First-principles data

crystal, space group, method, distance to the next valence band of its spin [eV]
CaMnS2O8, "P-3m1, trigonal", r²SCAN+U, 0.03